## antipolar orthorhombic (Pbca) ZrO2 with Ge on 6.25% of cation sites and uncompensated O vacancies on 3.12% of O sites, unstressed, disorder represented by a single Zr30Ge2O62 quasirandom cell
DFT (LDA) results
remark: not checked against measurements
total energy difference with respect to the polar Pca2_1 polymorph: -7.9 meV per formula unit

## alpha-quartz SiO2, C-for-O substitution (C_O), charge +2, atom: O with 1 C at 1.28 Å and 1 Si at 1.79 Å, 1.2 Å from the defect
HSE06 ΔSCF on r2SCAN geometries results
remark: such values missed their lab check
binding-energy shift of the O 1s photoemission peak from its position in the defect-free material: 4.17 eV

## SiH4 adsorbed on bare hexagonal La2O3(0001), molecular adsorbate, areal density 0.83 nm⁻²
RPA+rSE@PBEsol//r2SCAN+rVV10 results
remark: not checked against measurements
adsorption energy (negative if bound): -0.41 eV

## clean W(110), surface W atom (bonded to 10 W, and to 2 C and Ru of the adsorbate; 0.1 Å above the adsorbate-free surface's top heavy atom) beside intact adsorbed RuCp2, surface concentration Γ = 0.88 nm⁻²
r2SCAN ΔSCF on r2SCAN+rVV10 geometries results
remark: its lab check passed, but had no case like this; partly dissociated, with a bond stretched by over 18%
W 4f7/2 binding energy (referenced to the Fermi level, calibrated to one measured line): 31.34 eV
W 4f7/2 core-level shift with respect to the substrate line: -0.06 eV
W 4f7/2 BE shift from the substrate line (initial-state part only): 0.03 eV
W 4f7/2 final-state shift vs. the substrate line: -0.09 eV

## diffusion of palladium along a Σ7 (321)[-111] symmetrical tilt grain boundary in face-centered cubic gold
DFT (PBEsol) results
remark: the same calculation in r2SCAN missed its lab check
migration energy of the Pd–vacancy pair on Au sites along [-111]: 0.69 eV
barrier to palladium migration by an interstitial or interstitialcy mechanism along [1-45]: 0.76 eV

## W2C (P-31m), Ag-for-C substitution (Ag_C), most favorable crystallographically distinct site
RPBE on r2SCAN geometries results
remark: not checked against measurements
defect formation energy of dissolved Ag, carbon chemical potential from diamond, Ag from its bulk: 6.29 eV

## TiSi2 (Fddd), free-standing (010) slab, 1.24 nm thick,, a < b < c setting, 18 atomic planes, Si-terminated top and bottom, as-cut spacing of 0.72 Å to the next Ti plane
PBEsol on rescaled r2SCAN geometries results
remark: this method missed its lab check on elements' work functions
workfunction ϕ: 4.52 eV

## clean Co(0001), surface Co atom (bonded to 9 Co, and to F of the adsorbate; 0.1 Å above the adsorbate-free surface's top heavy atom; one of 5 alike) beside the adsorbed product of the step MoF6 → MoF5* + F*, surface concentration Γ = 1.19 nm⁻²
r2SCAN ΔSCF on r2SCAN+rVV10 geometries results
remark: its lab check passed, but had no case like this; the product may have lower forms; about the mean of a spin-split line
Co 2p3/2 core-level shift with respect to the substrate line: -0.06 eV
Co 2p3/2 BE shift from the substrate line (initial-state part only): -0.12 eV
Co 2p3/2 final-state shift vs. the substrate line: 0.06 eV

## Si(100)-(2×1) with the dangling bond of every dimer atom saturated by one Cl, reacted benzaldehyde (inserted into a surface Si-Si bond), surface concentration Γ = 0.85 nm⁻²
r2SCAN on r2SCAN+rVV10 geometries results
remark: other products may be lower
vacuum-level shift upon adsorption (vs. the adsorbate-free surface): -0.37 eV

## 4H-SiC, I-for-C substitution (I_C), at the 2b Wyckoff position with 4 Si nearest neighbours, average distance 1.88 Å
hybrid DFT (HSE06) results
remark: this charge state isn't settled
distance between I and its nearest neighbor Si in the 0 charge state: 2.40 Å
off-centre displacement of the I atom at charge 0: 0.08 Å
distance between I and its nearest neighbor Si in the -1 charge state: 2.39 Å
off-centre displacement of the I atom at charge -1: 0.12 Å

## Ru(EtCp)2 adsorbed on Mo(110), with half a layer of O in threefold hollows (2×1), molecular adsorbate, areal density 0.89 nm⁻²
r2SCAN+rVV10 results
q_ads (Bader, net): 0.09 e
Δφ upon adsorption: -0.85 eV

## gaseous SnMe(SiH3), name: methyl(silyl)tin
B2GP-PLYP-D3(BJ)//ωB97X-D3(BJ) results
remark: not checked against measurements
vertical IE: 7.97 eV
IP_ad (cation rearranges during geometry optimization): 7.06 eV
vertical electron affinity (VEA): 1.20 eV
electron affinity E(optimized neutral) − E(optimized anion): 1.32 eV
VDE (anion): 1.38 eV

## Mn in fcc Rh (at the Σ3 (111)[1-10] coherent twin STGB), substitutional (Rh replaced), solute loading 3.2 atoms per nm²
DFT (r2SCAN) results
closest Mn-Rh approach: 2.68 Å
Bader partial charge on the Mn solute: 0.90 e
normal expansion relative to the clean grain boundary: 0.00 Å
magnetic moment of the Mn solute: 3.67 μ_B

## the gas-phase ligand exchange Cu(dmap)2 + BH3 → CuH(dmap) + BH2OCH(CH2N(CH3)2)(CH3), dmap: 1-dimethylamino-2-propoxide
ωB97X-D3(BJ) results
r(Cu–H) for the bond formed in the first product: 1.52 Å
Mayer bond order between the newly bonded Cu and H atoms in the first product: 0.94
Hirshfeld atomic charge of copper in product 1: 0.47 e
d(B–O) of the new bond in the second product: 1.45 Å
second-product Mayer bond order for the newly created B–O bond: 1.68
Hirshfeld atomic charge of B in the second reaction product: 0.02 e

## a-InGaZnO4 at a low density of 5.24 g/cm³, In atom (neighbours O at 2.05, 2.17, 2.18, 2.20, 2.32 and 2.60 Å; nearest metal Zn at 3.13 Å; 4.5 Å from the defect) at an O vacancy (charge +1; the missing O was bonded to 2 Ga and 1 Zn; nearest metals Ga at 1.8 Å, Ga at 1.8 Å, Zn at 2.2 Å, Ga at 3.2 Å and In at 3.4 Å)
DFT (r2SCAN) results
remark: a learned potential made the glass; this form is never the stable one in HSE06
s-channel spin population in the atom's projector augmented-wave sphere: 0.003 electrons
p contribution to the atom's net spin in its projector augmented-wave (PAW) sphere: 0.001 electrons
atomic d spin population ρd within the PAW radius: 0.001 electrons

## Al3Ti (I4/mmm), shear displacement of 1/2[11-1] across the (112) slip plane, slip between atomic layers separated by 2.29 Å
DFT (r2SCAN) results
Burgers vector magnitude of the slip: 5.063 Å

## amorphous HfO2, one Ar atom, at one cell's lowest site, centred 2.48 Å from the nearest atom of the undisturbed glass, closest contact Ar to O 2.66 Å
r2SCAN+rVV10 results
remark: not checked against measurements; a learned potential made the glass
E_sol (vs. free gas, < 0 if bound): 0.77 eV
ZPE correction to the solution energy: 0.03 eV

## corundum (Al2O3), Si-for-Al substitution next to an O monovacancy (Si_Al–V_O), in the q = +1 charge state
DFT (r2SCAN) results
Bader atomic charge at a single O site (distance to defect centre: 2.1 Å): -1.68 e
average Bader charge of 3 O atoms 2.2 Å from the defect center: -1.67 e
Bader atomic charge at a single Al site (distance to defect centre: 2.2 Å): 2.47 e
Bader atomic charge at a single Al site (distance to defect centre: 2.4 Å): 2.40 e
Bader atomic charge at a single O site (distance to defect centre: 2.7 Å): -1.70 e
Bader atomic charge at a single Al site (distance to defect centre: 2.7 Å): 2.47 e

## CH2CCHCCH adsorbed on the Al-terminated θ-CuAl2(001) surface
detailed balance with unit sticking on rev-vdW-DF2 results
remark: this method missed its lab check on binding energies
log10(k_des/s⁻¹) at 200 °C: -15.9
log10(k_des/s⁻¹) at 300 °C: -9.6
log10(k_des/s⁻¹) at 400 °C: -5.2

## bare Ru(0001), reaction Ru(tmm)(CO)3 → C7H5O3Ru* + H* (by C-H scission; Ru(tmm)(CO)3 = tricarbonyl(trimethylenemethane)ruthenium) at a full inhibitor layer of methanethiol (bound by MeSH → CH3S* + ½ H2; 6.3 per nm²), 1.57 nm² cell, gas at 10 Pa
transition-state theory on r2SCAN+rVV10 results
remark: not checked against measurements; an unconfirmed saddle; assumes that the H is carried off; the inhibitors move aside, over an unknown barrier; with estimated vibrations
base-10 logarithm of the per-site net rate in s⁻¹ at 150 °C, assuming no competing reactions: -20.2
base-10 logarithm of the per-site net rate in s⁻¹ at 250 °C, assuming no competing reactions: -16.6
base-10 logarithm of the per-site net rate in s⁻¹ at 350 °C, assuming no competing reactions: -14.1

## Ir (Fm-3m), Al_Ir + N_i defect complex, supercell size: 108 sites
DFT (r2SCAN) results
pair separation r(Al–N) for the most stable structure identified: 1.79 Å

## aqueous complex formation ([Zn(H2O)6]^2+ + C6H5O3^- = [Zn(C6H5O3)(H2O)4]^+ + 2 H2O), ligand, in any protonation state: maltolate
PBE0-D3(BJ)/SMD//B3LYP-D4 with 12 explicit outer waters results
remark: the same calculation in ωB97M-V/SMD missed its lab check; the method's mean absolute error on like measurements is 2.2 log units; a structure keeps a stray imaginary mode
decadic logarithm of the complexation constant at 25 °C: 9.4

## F⁻ formation from gaseous ReF5 by electron-induced ion-pair dissociation, leaving ReF4⁺
B2GP-PLYP-D3(BJ)//ωB97X-D3(BJ) results
remark: not checked against measurements
0 K thermochemical limit for the reaction: 10.45 eV

## bixbyite In2O3 (Ia-3), vanadium-for-In substitution, Wyckoff position 24d, 6 O neighbors, mean distance 2.19 Å, chemical potentials referenced to the elemental phases (Δμi = 0)
rev-vdW-DF2 with HSE06 band edges results
remark: not checked against measurements
formation energy (EF = Eg/2): -3.98 eV
defect charge state q (EF at midgap): 2 e

## a-InGaZnO (In:Ga:Zn = 1:3:6), Zn atom (bonded to 4 O; 2.97 Å from the defect) at an O vacancy holding two H (charge +2; as one H on metal and a hydroxyl; the missing O was bonded to 1 In, 1 Ga and 2 Zn; nearest metals Ga at 1.9 Å, Zn at 2.0 Å, Zn at 2.2 Å, In at 3.1 Å and Ga at 3.5 Å)
DFT (r2SCAN) results
remark: not checked against measurements; a learned potential made the glass; without the cell's charged background, about 0.2 eV higher per unit of positive charge; with the core hole its sign may differ
ΔEB(Zn 1s, initial state) with respect to the pristine-film Zn average: -0.01 eV
defect-induced initial-state shift in the Zn 1s binding energy of the same atom: -0.06 eV

## rutile TiO2 (P4_2/mnm), Ga-for-Ti substitution (Ga_Ti)
DD-RSH-CAM results
distance between Ga and its nearest neighbor O in the +1 charge state: 1.86 Å
off-centre displacement of the Ga atom at charge +1: 0.29 Å
distance between Ga and its nearest neighbor O in the 0 charge state: 1.92 Å
off-centre displacement of the Ga atom at charge 0: 0.09 Å
distance between Ga and its nearest neighbor O in the -1 charge state: 1.97 Å
off-centre displacement of the Ga atom at charge -1: 0.00 Å

## reaction Al(N(CH3)2)(EtCp)* → Al(EtCp)* + N(CH3)2* on Al/Ir-terminated IrAl(110)
optB88-vdW//rev-vdW-DF2 results
remark: this method puts whole depositions too far uphill
surface reaction energy ΔE, each adsorbate in its own cell: 0.15 eV

## outward diffusion of H at the Ni-terminated δ-Ni2Si(100) surface, axes b < a < c, 1.9 H atoms/nm², from its most stable site up to 2.15 Å deep to that on the surface, no tunneling
rev-vdW-DF2 + harmonic transition-state theory results
remark: not checked against measurements
rate constant at 200 °C expressed as log₁₀(k/s⁻¹): 11.9
rate constant at 300 °C expressed as log₁₀(k/s⁻¹): 12.1
rate constant at 400 °C expressed as log₁₀(k/s⁻¹): 12.3

## gaseous Se(NHMe)2⁻, doublet, in loosely held pieces, anion of: bis(methylamido)selenium
ωB97X-D3(BJ) results
remark: the ion is at best metastable
shortest selenium–nitrogen distance: 1.926 Å

## gas-phase reaction Sn(NMe2)(OiPr)3 → Sn(OiPr)3 + NMe2
PBE0-D3(BJ) results
remark: not checked against measurements
enthalpy of bond dissociation at 298 K: 229.9 kJ/mol
entropy of reaction at 298 K and 1 bar: 190 J/(mol K)

## freestanding monolayer h-BN with Zn substituted at the B site
hybrid DFT (HSE06) results
remark: such sites, shapes and spins missed their lab check
net spin magnetic moment (q = +1): 2 μ_B
shortest Zn–N interatomic distance at charge +1: 1.87 Å
Bader charge of Zn for the defect in charge state +1: 1.21 e
net spin magnetic moment (q = 0): 1 μ_B
shortest Zn–N interatomic distance at charge 0: 1.82 Å
Bader charge of Zn for the defect in charge state 0: 1.18 e

## SnO2 (P42/mnm) with Ce on 3.12% of the Sn sites (8.6×10²⁰ cm⁻³), periodic array of neutral dopants, at the undoped r2SCAN lattice, no spin-orbit coupling
HSE06 on r2SCAN geometries results
remark: this method missed its lab check
calculated doped-minus-undoped band gap difference using the host-like band edges: 0.188 eV